Simulation summary

ZnTiMoO₆ in No. 60 by HSE06 hybrid DFT => theoretical energy band gap 3.74 eV
Cs₂Sb₂TeS₃ in No. 2, Sb-site Sn (Sn_Sb) by the study of a defect (r2SCAN+rVV10, against HSE06's band edges, with one trapped carrier's self-interaction removed) => dopant E_form (mid-gap Fermi level) 0.41 eV
BaCaSn in No. 129 by r2SCAN meta-GGA => V/N 39.0 Å³/atom
Zn4Re2Te5O26 in P-3 by r2SCAN+rVV10 => calculated density 6.19 g/cm^3, E_hull (compound itself excluded from the hull) 56 meV/atom, energy of cohesion 4.28 eV atom⁻¹
HfTa₂Co₂CuInSn₂ (131) surface in No. 38 by r2SCAN meta-GGA => specific surface energy 1.13 J m⁻²
InBAs₂ (110) surface in No. 122 by r2SCAN+rVV10 => specific surface energy 0.86 J m⁻²
caesium thorate (Cs₂ThO₃) in No. 12 by r2SCAN+rVV10, for its lowest face => specific surface energy 0.50 J m⁻², ionisation energy (IE) for this crystal face 3.08 eV
NbCu2Hg6 in Immm by r2SCAN meta-GGA => formation energy per atom 0.21 eV atom⁻¹